Calculated properties

[PBEsol on HSE06 geometries] monoclinic HfO2 [P21/c], vanadium (V, which isn't a vacancy) on Hf's site, charge +2, spin 1/2, about C1 symmetry, nucleus: Hf with 7 O at 2.01 to 2.29 Å, 2.14 Å from the atom with the most spin (remark: hardly checked against measurements for such a metal; a lower, rearranged state exists; the isotropic part lacks core polarization): ¹⁷⁷Hf Fermi contact hyperfine interaction = -13.0 MHz, ¹⁷⁷Hf anisotropic hyperfine parameter b (A∥ = a + 2b) = -0.56 MHz
[DFT (r2SCAN)] a-In–Ga–Zn–O with cation ratio In:Ga:Zn = 5:1:6, Ga atom (bonded to 4 O; 3.55 Å from the defect) at interstitial H (charge +1; as a hydroxyl; nearest metals In at 2.4 Å, Zn at 2.5 Å, In at 2.6 Å, In at 2.7 Å and In at 3.0 Å) (remark: such values missed their lab check; a learned potential made the glass; the sign means little, as η is near 1): ⁷¹Ga C_Q = 15.3 MHz, asymmetry parameter η of the electric field gradient tensor = 0.93
[r2SCAN+rVV10] anatase TiO2(001) with a terminal OH density of 4.7 nm⁻², band of the torsion of OH bonded to Ti (the lower in wavenumber of 2 such; 2 modes per cell), cell covering 1.3 square nanometres (remark: such values missed their lab check in r2SCAN+rVV10; the real surface's full reconstruction is left out): intensity-weighted band centre (harmonic) = 536 1/cm, harmonic frequency ω of the deuterated analog (D for H) = 391 1/cm
[ωB97M-V//ωB97X-D3(BJ)] the gas-phase protolysis Ta(CH3)3Cl2 + HCl → Ta(CH3)2Cl3 + CH4 (remark: this method missed its lab check on transition metals' reaction enthalpies): ΔH_rxn at 298 K = -153.1 kJ/mol, Gibbs free energy of reaction at 100 °C and 1 bar = -150.9 kJ/mol, Gibbs free energy of reaction at 200 °C and 1 bar = -150.5 kJ/mol, Gibbs free energy of reaction at 300 °C and 1 bar = -149.9 kJ/mol, Gibbs free energy of reaction at 400 °C and 1 bar = -149.2 kJ/mol